## CF₂ adsorbed on Ge(110)-(1×1)-H with monolayer H termination of the top Ge atoms, coverage 0.74 per nm², reacted: CHF2 (with H from the surface, on Ge)
rev-vdW-DF2//r2SCAN+rVV10 results
remark: not checked against measurements; other products may be lower
adsorption energy with surface reaction, referenced to the gas-phase molecule (exothermic negative): -2.52 eV

## MoO₂Cl₂ adsorbate on GaN(0001) with H atop three out of four surface Ga atoms, coverage 0.95 per nm², reacted: MoO2HCl2 (with H from the surface, on Ga and H)
r2SCAN+rVV10 results
remark: not checked against measurements; the slab has an unscreened polarization field; other products may be lower
adsorption energy with surface reaction, referenced to the gas-phase molecule (exothermic negative): -2.07 eV

## atomic N adsorbed on α-quartz SiO2(10-10) with 7.6 vicinal silanols per nm², coverage 0.76 per nm², reacted: NH (with H from the surface, on O)
RPBE-D3//r2SCAN+rVV10 results
remark: the same calculation in r2SCAN+rVV10 missed its lab check; other products may be lower
adsorption energy with surface reaction, referenced to the gas-phase molecule (exothermic negative): -1.70 eV

## CF₂ adsorbed on GaAs(100)-(2×2), ending in As dimers with one H each, coverage 0.78 per nm², reacted: its C on 2 As, inserted into a surface bond, and in the surface 1 As-As bond opened
rev-vdW-DF2//r2SCAN+rVV10 results
remark: not checked against measurements; other products may be lower
adsorption energy with surface reaction, referenced to the gas-phase molecule (exothermic negative): -1.82 eV